First-principles data

| Formula | Space group | System | Functional | Remark | Result |
|---|---|---|---|---|---|
| triclinic Pd7Cu4In | P-1 | (001) facet, 19.8 Å thick | DFT (r2SCAN) | - | DOS near EF (about ±0.2 eV) 0.423 states/eV per atom |
| monoclinic LiFeAs2O7 | C2 | As-site Si (Si_As), site fraction 1/6 | hybrid DFT (HSE06) | doubtful: it includes the strain energy of another functional's geometry | substitution energy -2.27 eV |
| Ti4AgC3 | P63/mmc | Au substituting for Ag, 16.7% Au | hybrid DFT (HSE06) | - | DOS near EF (about ±0.4 eV) 0.308 states/eV per atom |
| L12 YTl3 | - | - | vdW-DF3-opt1 | - | DOS near EF (about ±0.4 eV) 0.491 states/eV per atom |
| Mg2Au4AgZn | P4/mmm | In substituting for Mg (14-fold site), 1 in 8 | hybrid DFT (HSE06) | - | substitution energy 0.70 eV |
| cubic Ti6PdAu | Pm-3 | Pd-site Zn (Zn_Pd), site fraction 1/4 | hybrid DFT (HSE06) | - | substitution energy 0.94 eV |
| trigonal LaH2I | P-3m1 | - | DFT (LDA) | - | average electron effective mass 0.87 m₀ |
| monoclinic Cu2HgIn2S5 | Cm | - | DFT (PBEsol) | - | minimum optical phonon frequency ω_min at the Γ point (imaginary modes negative) 30.08 1/cm |
| cubic Rb2PoBr6 | Fm-3m | (111) facet, 6.2 Å thick | hybrid DFT (HSE06) | - | calculated energy band gap 3.57 eV |
| monoclinic MgHg2SeTe2 | Cm | - | HISS+SOC | - | calculated Eg^dir 0.890 eV; mh* (harmonic average over directions) 0.164 m₀ |
| triclinic In2Ga2Al3P7 | P1 | neutral In-on-Ga antisite (In_Ga) (site 2 of 2), supercell size: 28 atoms, reference: pure elements | DFT (r2SCAN) | - | E_f 0.32 eV |
| trigonal Co2Ni7 | P-31m | (11-20) facet, 8.5 Å thick | HSE12 | - | calculated energy band gap 0.00 eV |
| hexagonal MgPt2Ga | P63/mmc | neutral Ga vacancy (V_Ga), supercell size: 32 atoms, reference: pure elements | r2SCAN+SOC | doubtful: it includes the strain energy of another functional's geometry | E_f 2.62 eV |
| orthorhombic In4ClI3 | Cmmm | In-site Cd (Cd_In) (next to 1 Cl and 5 I), site fraction 1/16 | DD-r2SCANH | doubtful: the cells may differ in a second way, such as a distortion that only some of them made, so their differences needn't come from the stated change | calculated largest Eg near the Fermi energy 1.186 eV; calculated E_gap (HOMO-LUMO) 1.186 eV |
| monoclinic GeSiC | Cm | - | BEEF-vdW | doubtful: it includes the strain energy of another functional's geometry | E_form 0.39 eV per atom |
| hexagonal La2RhSi3 | P6/mmm | Si-site Al (Al_Si), site fraction 1/12 | N12 | - | DOS near EF (about ±0.4 eV) 0.475 states/eV per atom |
| monoclinic W4MoS7Se3 | Cm | two-dimensional crystal, 2-layer slab | HSE06+D3(BJ) | doubtful | CBM depth below vacuum 4.01 eV |
| orthorhombic La2OSe2 | Ibam | Se-site Te (Te_Se), site fraction 1/12 | optPBE-vdW | - | calculated largest Eg near the Fermi energy 0.752 eV; calculated E_gap (HOMO-LUMO) 0.752 eV |
| orthorhombic SrIr2B2 | Fddd | neutral Ir vacancy (V_Ir), cell size N_atoms = 30 | DFT (r2SCAN) | - | mean outward NN displacement Δr around the defect 0.165 angstrom; max. displacement of host atoms 0.372 angstrom |
| BaLaO | P4/nmm | C substituting for O, 1 in 8 | hybrid DFT (HSE06) | - | DOS near EF (about ±0.4 eV) 0.787 states/eV per atom |
| cubic ZrAg2In | Fm-3m | - | r2SCAN+SOC | - | atomic volume 19.3 Å^3/atom |
| rhombohedral Al2B4N5P | R3 | two-dimensional crystal, 2-layer slab | TASK | doubtful | VBM depth below vacuum 5.37 eV |
| RhIr2Te6 | C2/m | Bi substituting for Te (next to 3 Ir), 2.78% Bi | TASK | - | DOS near EF (about ±0.4 eV) 0.246 states/eV per atom |
| tetragonal V8Ir | I4/mmm | (100) facet, 4.4 Å thick | r2SCAN+SOC | doubtful: it includes the strain energy of another functional's geometry | surface formation energy 3.27 J/m² |